Formula  Space group  Method  Magnetic moment [μB/atom]
Na6LiSe3Cl  P6_3mc, #186  r2SCAN+rVV10  0.00